Simulation summary

r2SCAN with HSE06's shift predicts that amorphous Si0.4Y0.28Al0.22B0.1O1.7 (remark: a learned potential made the glass) has a theoretical optical band gap (Tauc) of 6.37 eV and an index of refraction at 633 nm of 1.670.
r2SCAN with HSE06's shift gives amorphous Ag0.05Te0.4Se0.55 (remark: a learned potential made the glass; this method failed a lab check: Tauc gap, between like materials) a theoretical optical band gap (Tauc) of 0.696 eV.
r2SCAN+rVV10 predicts that amorphous Zn0.6Ge0.2W0.2O1.6 (remark: a learned potential made the glass) has a mass per unit volume of 5.717 g/cm3, an elastic modulus (E) of 67.3 GPa, a mean coordination of the cations of 4.50, an avg. bond length of 1.914 angstrom and a formation energy per atom (E_form) of -1.84 eV per atom.
r2SCAN gives amorphous AlCaSrSiOxNy (Al:Ca:Sr:Si = 46:25:22:7, O:N = 65:35) (remark: a learned potential made the glass) a static dielectric constant ε0 of 11.1.
r2SCAN+rVV10 gives amorphous Si63B23Al14 oxynitride with 57% N (remark: a learned potential made the glass) a mass per unit volume of 2.630 g/cm3, an elastic modulus (E) of 150 GPa, a mean coordination of the cations of 3.76, an avg. bond length of 1.673 angstrom and a formation energy per atom (E_form) of -1.75 eV per atom.
r2SCAN gives amorphous Zn0.71W0.2Si0.09O1.49 (remark: a learned potential made the glass) a static dielectric constant ε0 of 12.8.
r2SCAN+rVV10 gives amorphous Ta55La18Nb16Hf11 oxide (remark: a learned potential made the glass) a mass per unit volume of 7.174 g/cm3, an elastic modulus (E) of 86.3 GPa, a mean coordination of the cations of 6.23, an avg. bond length of 2.118 angstrom and a formation energy per atom (E_form) of -3.22 eV per atom.
r2SCAN with HSE06's shift gives amorphous Ti0.88Bi0.12O1.94 (remark: a learned potential made the glass) a theoretical optical band gap (Tauc) of 3.86 eV and an index of refraction at 633 nm of 2.440.
r2SCAN with HSE06's shift predicts that amorphous Ta0.5Pb0.3Ti0.2O1.95 (remark: a learned potential made the glass) has a theoretical optical band gap (Tauc) of 3.89 eV.
r2SCAN with HSE06's shift gives amorphous Ge33Se67 (remark: a learned potential made the glass) an index of refraction at 1550 nm of 2.484.